| Crystal | Space group | System | Method | Remark | Result |
|---|---|---|---|---|---|
| In<sub>4</sub>PAs<sub>3</sub> | R-3m | - | LDA | doubtful: it includes the strain energy of another functional's geometry | E<sub>form</sub> -0.08 eV per atom |
| zirconium oxide Zr<sub>2</sub>O | P4<sub>2</sub>/mnm | (001) facet, 4.9 Å thick film | r²SCAN | - | average nearest-neighbour interatomic distance 2.108 Å; distance between the top and bottom atomic planes of the slab 3.152 Å; closest atom–atom distance 2.067 Å |
| NbPd<sub>2</sub>Al<sub>3</sub> intermetallic | P4/mmm | (101) facet, 11.3 Å thick film | r²SCAN | doubtful | electronic DOS in a window of about ±0.2 eV centered on the Fermi energy 0.411 states/eV per atom |
| Zr<sub>4</sub>Co<sub>4</sub>AlGa intermetallic | C2/m | - | PET-OMat-S (machine-learned potential) | - | bulk modulus B 141 GPa |